According to r2SCAN ΔSCF, an O atom (of a hydroxyl; neighbours In at 2.19 Å (which has 6 O), In at 2.27 Å (5 O); H at 0.981 Å; 0.98 Å from the defect) at interstitial H (charge -1; as a hydroxyl; nearest metals Ga at 2.4 Å, In at 2.5 Å, In at 2.7 Å, In at 2.9 Å and In at 3.1 Å) in amorphous InGaZnO4 (remark: a learned potential made the glass; metals trap two of the electrons, and in HSE06 such forms are almost never as stable as charge +1; includes a lasting rearrangement of the glass; without the cell's charged background, about 0.2 eV higher per unit of positive charge) has an O 1s BE shift vs. mean O BE of the defect-free film of 1.03 eV.

According to ωB97M-V/SMD//B3LYP-D4, the aqueous cleavage of the Si-Ge bond of Si(GeH3)(OH)2-GeH3 (a cluster model of SiGe) by HF2⁻ (no further explicit waters, etchant at 1 mol/L, associative path) (remark: this method missed its lab check; with so few waters the separated reactants lie too high, so the etchant seems too reactive) has an electronic energy of the product complex relative to the isolated reactants of -122.1 kJ mol⁻¹.

According to r2SCAN with semicore states, an O atom (bonded to 4 Zn at 1.98 to 2.14 Å) in amorphous In-Ga-Zn-O (In:Ga:Zn = 1:1:4) (defect-free, melt-quenched sample 3) (remark: such values missed their lab check; a learned potential made the glass) has a NQCC C_Q for ¹⁷O of -3.48 MHz.

At the scalar-relativistic PBE0 level, a free pair of neutral ruthenium and rhodium atoms (ΔE = E_pair − ΣE_atom, lowest electronic state identified) (remark: not checked against measurements) shows a pair interaction energy at an interatomic distance of 0.7 Å of 944.3 eV, a pair interaction energy at an interatomic distance of 0.8 Å of 543.1 eV, a pair interaction energy at an interatomic distance of 0.9 Å of 316.2 eV, a pair interaction energy at an interatomic distance of 1 Å of 187.7 eV, a pair interaction energy at an interatomic distance of 1.1 Å of 112.0 eV and a pair interaction energy at an interatomic distance of 1.2 Å of 66.44 eV.

At the r2SCAN molecular dynamics level, a recoiling N atom in Si3N4 (β-Si3N4 structure, off the threefold axes, bonded to 3 Si, 182-atom cell at 0 K, kicked along [0.1 -0.05 -0.05 1], 38° from pointing at a bonded neighbour, on a line that passes 1.1 Å from the Si atom 1.4 Å ahead, one trajectory after a recoil of 20.6 eV) shows a primary knock-on atom (PKA) kinetic energy Ek at a simulation time of 27.45 fs of 0.80 eV, a primary knock-on atom (PKA) kinetic energy Ek at a simulation time of 40.28 fs of 0.20 eV, a primary knock-on atom (PKA) kinetic energy Ek at a simulation time of 57.82 fs of 0.45 eV, a primary knock-on atom (PKA) kinetic energy Ek at a simulation time of 89.27 fs of 0.33 eV, a primary knock-on atom (PKA) kinetic energy Ek at a simulation time of 131.37 fs of 0.01 eV and a primary knock-on atom (PKA) kinetic energy Ek at a simulation time of 194.53 fs of 0.13 eV.

At the harmonic transition-state theory on rev-vdW-DF2 level, the reaction Cu(acac)2* → Cu(CH3C(O)CHC(CH2)O)(acac)* + H* on Al-terminated θ-CuAl2(001) precovered with 2.7 CH3CH(CH2)CH3 per nm² (1.83 nm² cell, acac: acetylacetonate) (remark: this method missed its lab check on clean surfaces' barriers; the surface itself rearranges; it may split as it lands; the search may have missed a lower arrangement of the layer; may be too fast, as any rise to the separated fragments isn't counted) shows a log10 k_fwd (s⁻¹) at 200 °C of 2.9, a log10 k_fwd (s⁻¹) at 300 °C of 4.5 and a log10 k_fwd (s⁻¹) at 400 °C of 5.6.

According to optB88-vdW//rev-vdW-DF2, an adlayer of atomic Si on Ru(10-15) (1.35 nm² cell) (remark: at best metastable in rev-vdW-DF2) has an average formation energy per adsorbate at a coverage of 23.6 nm⁻², relative to gas-phase SiH4 and H2 of -0.40 eV.

According to rev-vdW-DF2, single Zn atom on S-deficient freestanding monolayer 1H-TaS2, one S atom removed from the top surface (adsorption site on approach from below) has a Zn Bader charge of 0.28 e, a Hirshfeld spin moment of Zn of 0.00 Bohr magnetons, a net spin moment of 0 Bohr magnetons and a shortest Zn–S distance d_min of 2.83 Å.

According to r2SCAN ΔSCF on r2SCAN+rVV10 geometries, a Cl atom (in Cl3H2HfO3Zr; bonded to Hf; accepting an H bond from O; one of 3 alike) of the adsorbed product of the step Zr-O-H* + HfCl4 → Zr-O-HfCl3* + HCl (earlier: ZrCl4 binds at O-H and loses Cl as HCl, then H2O replaces the grafted group's Cl with OH, releasing HCl (three times)) on α-cristobalite SiO2(101) with 4.9 single silanols per nm² (coverage 0.61 per nm²) (remark: not checked against measurements; the product may have lower forms) has a ΔEB(Cl 2p3/2) relative to Hf-bonded Cl in HfCl4 gas of -1.41 eV, an initial-state component of the Cl 2p3/2 binding energy shift with respect to Cl bound to Hf in gaseous HfCl4 of -0.74 eV and a core-hole screening part of the Cl 2p3/2 CLS relative to Cl bonded to Hf in an isolated HfCl4 molecule of -0.67 eV.

At the ωB97M-V//PBE0-D3(BJ) level, gaseous RuCpI(CO)2 shows a ground-state 2S+1 of 1.

According to rev-vdW-DF2, the reaction NH2* → NH* + H* on Si-terminated TiSi(210) (axes b < c < a) has a TS N···H distance (bond cleavage) of 1.41 Å, a magnitude of the imaginary vibrational wavenumber at the saddle point, slab kept rigid of 1271 cm^-1, a net QTAIM charge on the adsorbate in the transition state of -1.20 e and a ΔE_ZPE‡ for the forward reaction of -0.18 eV.

According to r2SCAN + T-matrix and Boltzmann transport, the Sn_Zn defect in ZnO (zinc oxide) (defects of charge +2 at 1×10²⁰ cm⁻³, no scattering by free electrons or holes, mean over crystal directions) (remark: this method missed its lab check on dopants that give free carriers; the defect's scattering is probably a little low; the change in the bonds probably reaches beyond the atoms calculated) has a κph at 300 K for a 20 nm phonon-boundary scattering length of 9.13 W m⁻¹ K⁻¹, a κph at 300 K for a 100 nm phonon-boundary scattering length of 16.2 W m⁻¹ K⁻¹ and a κph at 300 K for a 1000 nm phonon-boundary scattering length of 24.5 W m⁻¹ K⁻¹.

At the HSE level, O-site N near the a-HfO2/a-InGaZn4O7 interface (0.5 Å into the a-InGaZn4O7 from interface 1) (remark: one site in one model; a metastable level; the glass itself may hold the carrier; this method missed its lab check) shows a trap energy ET − EV for the +1/0 transition, with respect to the a-InGaZn4O7 valence band of 1.80 eV and a trap energy ET − EV for the 0/-1 transition, with respect to the a-InGaZn4O7 valence band of 1.63 eV.

At the r2SCAN+rVV10 level, Ag_6 on Si(111) terminated with 1 ML CH3, counted as one CH3 per top Si atom (most favorable stacked or standing-up configuration) (remark: may include a change of the surface itself) shows a r_min(Ag-Ag) within the cluster of 2.66 Å, a d_min to surface H of 2.52 Å, a qB(cluster) of 0.06 e, a cluster net spin magnetic moment from Hirshfeld analysis of 0.0 Bohr magnetons and an adhesion energy relative to the free cluster frozen in its supported geometry (positive = bound) of 1.01 eV.

According to r2SCAN+rVV10, a rutile (TiO2)_16 cell with Sc occupying 3 of the Ti sites and 1 of the interstitial sites (lowest-energy arrangement identified, zero stress, space group P1, ideal rutile cell setting with a ≤ b) (remark: not checked against measurements; the rutile cell can't hold a distortion that may lower it) has a unit cell parameter a of 4.694 Å, a length of lattice vector b of 4.803 Å, a length of lattice vector c of 2.977 Å, a volume per f.u. of 33.52 Å3 and a max. cell-angle deviation from 90° of 2.7 °.

At the r2SCAN with HSE06 band edges level, the Nb_Zr defect in ordered PbZr0.5Ti0.5O3 (space group R3m) (remark: the carriers may be the host's own; a charge may not be stable; this method missed its lab check) shows a lower end of the stable charge-state range of -1 e.

According to LAK + Landauer transport, P at the Σ3 symmetric tilt GB (coherent twin, plane (112), axis [1-10]) in bcc Mo (taking the place of molybdenum atoms, 1.37 solute atoms per square nanometre) (remark: the same calculation in r2SCAN missed its lab check on pure metals' clean boundaries; may not be converged) has an excess specific resistance relative to the clean boundary of 0.111 fΩ m², a resistance-area product of 0.787 fΩ m², a mean reflection coefficient for electrons of 47.6 % and an areal Landauer conductance of 0.6044 ×10¹⁵ S/m².

At the r²SCAN level, an O atom (bonded to 2 In and 2 Zn; 3.52 Å from the defect) at interstitial H (charge -1; as a hydroxyl; nearest metals Zn at 2.0 Å, In at 2.4 Å, In at 2.7 Å, In at 2.7 Å and In at 3.0 Å) in amorphous In-Zn oxide (In:Zn = 1:1) (remark: not checked against measurements; a learned potential made the glass; metals trap two of the electrons, and in HSE06 such forms are almost never as stable as charge +1; without the cell's charged background, about 0.2 eV higher per unit of positive charge; with the core hole its sign may differ) shows an O 1s XPS binding energy shift (initial-state approximation) referenced to the mean of all O sites in the defect-free film of 0.08 eV and an initial-state O 1s core-level binding energy shift relative to the same atom in the defect-free structure of -0.10 eV.

At the CCSD(T)//ωB97X-D3(BJ) level, the dissociative (e,2e) reaction of gas-phase C2H leading to neutral C2 and the H⁺ ion (parent molecule: ethynyl radical) (remark: not checked against measurements) shows a 0 K thermochemical threshold energy of 18.47 eV.

At the ωB97M-V//r2SCAN+rVV10 level, the reaction Al(CH3)2* + F* → Al vacancy + AlF(CH3)2(g) at a top Al atom (originally bonded to 5 F) on (11-20) surface of α-AlF3 (periodic surface cell, 1.39 nm² in area) (remark: not checked against measurements; a state may be metastable) shows a desorption energy of the etching product of 2.60 eV.

At the CCSD(T)//ωB97X-D3(BJ) level, the gas-phase dissociative ionization e⁻ + GaMe3(CO) → GaMe2(CO) + CH3⁺ + 2 e⁻ (remark: not checked against measurements) shows a 0 K thermochemical threshold energy of 12.91 eV.

According to scalar-relativistic PBE0, a free pair of neutral chromium and osmium atoms (lowest state found, head-on (180° c.m. scattering), c.m. energies) (remark: not checked against measurements) has a closest-approach distance at 300 eV of 0.844 Å, a closest-approach distance at 1000 eV of 0.636 Å and a closest-approach distance at 3000 eV of 0.4586 Å.

At the RPBE on r2SCAN geometries level, V substituting for Au at the unstable stacking fault for 1/6[11-2] slip on (111) in Au (gold) (space group Fm-3m) (remark: not checked against measurements) shows a segregation energy at the site closest to the fault plane (negative = bound) of 0.098 eV and an E_seg at the most stable site near the fault, negative for binding of 0.005 eV.

According to GGA-PBEsol, the perovskite compound SrHfO3 (biaxially strained (110) film, ε = -2%, Pnma structure, apc ≤ bpc, single domain, clamped (constant strain), T = 0 K) (remark: not checked against measurements) has a large-signal out-of-plane permittivity over ±1 MV/cm of 29.8, an electric-field-induced polarisation normal to the film plane at 1 MV/cm of 2.55 μC cm⁻² and an energy-storage density W at 1 MV/cm normal to the film of 1.28 J/cm³.